When YScIn2N4 (space group R-3m) ([0001] axis strained uniaxially by +0.8%) is calculated with HSE06, the calculated Eg^dir is 3.056 eV.